Calculated properties

rev-vdW-DF2 predicts that an adlayer of NH on Al-terminated Ni2Al3(10-11) (1.21 nm² cell) has a work function at an adsorbate density of 0.8 nm⁻² of 3.68 eV, a mean atoms-in-molecules (Bader) net charge per adsorbate at 0.8 per square nanometre of -1.68 e, a work function at an adsorbate density of 2.5 nm⁻² of 3.33 eV, a mean atoms-in-molecules (Bader) net charge per adsorbate at 2.5 per square nanometre of -1.70 e, a work function at an adsorbate density of 4.1 nm⁻² of 2.91 eV and a mean atoms-in-molecules (Bader) net charge per adsorbate at 4.1 per square nanometre of -1.72 e.
r²SCAN on HSE06 geometries predicts that an Al vacancy defect complexed with N replacing O in θ-Al₂O₃ (charge +3, spin 1/2, on the Al site with 4 O at a mean 1.77 Å and the O site with 3 Al at a mean 1.83 Å, about Cs symmetry, nucleus: O with 1 N at 1.32 Å and 1 Al at 1.89 Å, 1.32 Å from the atom with the most spin, mean of 2 alike) has a CQ(¹⁷O) of -14.7 MHz and a Voronoi spin population of the atom of 0.164 electrons.
r²SCAN + harmonic transition-state theory gives Cl interstitial migration in Ti (#194) (parallel to the (001) plane, where diffusion is fastest, p(Cl₂) = 1 bar, dilute limit, compound formation neglected) (remark: not checked against measurements; beyond the dilute limit, so only a formal value) a log₁₀ of the permeability Φ (atoms m⁻¹ s⁻¹) at 100 °C of 9.2, a log₁₀ of the permeability Φ (atoms m⁻¹ s⁻¹) at 400 °C of 12.9 and a log₁₀ of the permeability Φ (atoms m⁻¹ s⁻¹) at 800 °C of 14.6.
hybrid DFT (HSE06) gives a near-interface Ge vacancy, HfO₂/SiO₂ on (001) Si₀.₇₅Ge₀.₂₅ strained to the Si lattice (7.3 Å into the Si0.75Ge0.25 from interface 4, the lower (001) face of Si0.75Ge0.25 against SiO2, at a site bonded to 1 Ge + 3 Si, Fermi level at the VBM of Si0.75Ge0.25, against Ge) (remark: one site in one model; the defect moves or rebonds away from this site; not checked against measurements) an E_form(q = 0) of 3.41 eV.
hybrid DFT (HSE06) gives interstitial H in non-crystalline In-W oxide of metal ratio In:W = 14:1 (number of atoms: 156, sample index: 5) (remark: a learned potential made the glass; the activation energy is too high, to judge by measurements on In-Ga-Zn oxides) a minimax barrier for long-range diffusion starting at the lowest-energy site, charge state +1 of 1.39 eV.
B3LYP-D4/C-PCM gives the reaction intermediate for cleavage of the Ge–Si bond in GeH₂(SiH₃)-SiH₃ (SiGe cluster model) by HF in aqueous solution (1 further explicit water, etchant at 1 mol/L, direct path with no adduct; at this point: with the bond broken and a new group on the center) a distance between the central Ge and the leaving Si of 4.345 Å, a d(Ge–F) of the new bond of 1.857 Å and an angle subtended at the central atom by the added group and the leaving group of 75 °.
rev-vdW-DF2 predicts that Ru(Me-amd)2(CO)2 adsorbed on Al-terminated RuAl(100) precovered with 14.9 Al per nm² (1.61 nm² cell, Me-amd: N,N'-dimethylacetamidinate) (remark: the surface itself rearranges; the layer is metastable) has a d_C–C of the adsorbed species of 1.49 Å, a maximum Ru–C bond distance in the adsorbate of 2.17 Å and a maximum C–O bond distance in the adsorbate of 1.53 Å.
PBEsol on HSE06 geometries predicts that Mg on Al's site next to Sc on Al's site in wurtzite AlN (P63mc) (charge 0, spin 1/2, about Cs symmetry, nucleus: Sc with 4 N at 2.04 to 2.05 Å, part of the defect, 4.98 Å from the atom with the most spin) (remark: not checked against measurements) has a CQ(⁴⁵Sc) of -9.94 MHz.